{"compound": "am-In2O3", "system": "In atom (bonded to 6 O; 3.95 Å from the defect) at an O vacancy (charge +2; the missing O was bonded to 3 In; nearest metals In at 2.2 Å, In at 2.3 Å, In at 2.4 Å, In at 3.1 Å and In at 3.2 Å)", "method": "LAK on r2SCAN geometries", "remark": "such values missed their lab check, which had only other elements; a learned potential made the glass", "nuclear quadrupole interaction constant C_Q(¹¹⁵In) [MHz]": -197}